DFT results

At the DFT (r2SCAN) level, the β-Ga2O3 (112) twin boundary shows a smallest Ga-Ga interatomic spacing of 2.92 Å, a shortest Ga···O contact of 1.80 Å and a smallest O-O interatomic spacing of 2.45 Å.